1. HfTiSi2O8 [Pm], Er substituting for Hf, 1 in 4: DFT-PBEsol (remark: doubtful) substitution energy 2.82 eV
2. VNiSi [P3m1, No. 156], Si-site Ga (next to 4 Ni and 6 V), 1 of 12 replaced: N12 (remark: doubtful: it includes the strain energy of another functional's geometry) substitution energy 0.70 eV
3. ScTaRuFe [F4̄3m, No. 216], Ta-site Hf, 1 of 8 replaced: PET-OMat-S (machine-learned potential) substitution energy -0.44 eV
4. TaPt₂Se₆ [P3̄m1, No. 164], Ta-site Bi, 1 of 4 replaced: rVV10 substitution energy 1.23 eV